DFT results

According to PBE+D3(BJ), a two-dimensional crystal of MoSeTe (bilayer, 0° twist, Se at the hollow site) (remark: doubtful) has an electron affinity of 3.4 eV.